DFT results

Compound; Symmetry; Case; Functional; Remark; Computed band gap [eV]; observed
monoclinic Li1 Nb1 O2 S1; Cc; -; HSE06@PBE; -; 1.9; -
trigonal lithium hexafluorozirconate (Li2ZrF6); P-31m; +0.5% biaxial strain parallel to (0001); RPBE; -; 6.9; -
trigonal Ge2 Se2 Sn1 Te1; P-3m1; -; RPBE; -; 0.0; -
monoclinic As2 Ga1 In2 P1; Cm; -1% biaxial strain parallel to (001); DFT (LDA); doubtful: the gap is so narrow that the bands may be crossed or inverted; 0.1; -
SnMgO2; P21/m; -1.5% biaxial strain in the (001) plane, other dimensions held; PBE0@PBE; -; 3.2; -
orthorhombic ordered Ti0.5Hf0.5O2; Cmmm; -; DFT-HSE06; -; 3.7; Ti0.5Hf0.5O2 (orthorhombic, Pbcn): optical gap = 3.42 eV (nanostructure, nanocrystalline sputtered film, allowed indirect transition, optical transmission)
Hf2ZrC3; I4/mmm; on the lattice of Hf2TaC3; DFT-PBEsol; -; 0.0; -
tetragonal Fe1 Ru1 Si2 Y2; P-4m2; -; LDA (VWN); -; 0.0; -
monoclinic ordered YSc0.75Al0.25N2; P2/m; -; DFT-r2SCAN; -; 0.5; -
Si2CrMo2N5; R3m; -; DFT-r2SCAN; not the ground state; 0.0; -
Ta2W3Re; Cmm2; -; LAK; -; 0.0; -
orthorhombic potassium metaantimonate (KSbO3); Pnma; -; HSE06@PBE; doubtful: a single step from semilocal orbitals may not be sound here; 0.6; -